First-principles data

Compound; Symmetry; System; Method; Remark; Result
NbWSSe3; Pmn21; 2D sheet, 2 layers; optB88-vdW; -; density of states within about 0.2 eV of the Fermi level 0.464 states/eV per atom
RuRh4Al5; P4/mmm; (110) surface, 4.2 Å film; HSE12; -; density of states within about 0.2 eV of the Fermi level 0.330 states/eV per atom
V3PtN; C2/m; (100) surface, 13.2 Å film; r²SCAN; -; "mean distance to the nearest neighbour 2.097 Å; distance between the film's outermost nuclei 11.12 Å; shortest distance between two atoms 1.922 Å"
TlHgInBr3Cl3; P1; -; LAK; -; hole mass (harmonic mean over directions) 1.106 m_e
Ta3MoS7Se; R3m; neutral Mo_i, 36-atom cell; rev-vdW-DF2; doubtful: the cells may differ in a second way, such as a distortion that only some of them made, so their differences needn't come from the stated change; density of states within about 0.4 eV of the Fermi level 0.584 states/eV per atom
ScPtGe; Pnma; neutral Pt_Ge, 24-atom cell; optB88-vdW; -; density of states within about 0.4 eV of the Fermi level 0.502 states/eV per atom
Ti2NbTa2C5; R-3m; Hf_Ti, 1 in 8; r²SCAN; -; substitution energy 0.0 eV
WV2O6; P42/mnm; Sn_W, 1 in 4; r²SCAN; -; substitution energy 1.8 eV
ZnTe; R-3m; 2D sheet, 2 layers; r²SCAN+D3(BJ); -; cleavage energy 0.3 J/m2
MnFe4CoNi2; P2/m; neutral Co_Fe (next to 4 Fe, 4 Mn and 4 Ni), 32-atom cell; GGA-PBEsol; doubtful; "mean outward shift of the defect site's first shell of neighbours -0.005 Å; largest shift of a host atom 0.009 Å"
Sr2Pd3ZnAl4; P-4m2; -; r²SCAN; -; "lattice constant a 4.408 Å; lattice constant c 10.40 Å; density 5.486 g/cm³; mean distance to the nearest neighbour 2.722 Å; mean distance from Al to its 4 nearest neighbours 2.563 Å"
WMoS4; -; sheet; r²SCAN+rVV10; -; "computed widest gap near the Fermi level 1.845 eV; computed gap between filled and empty levels 1.845 eV"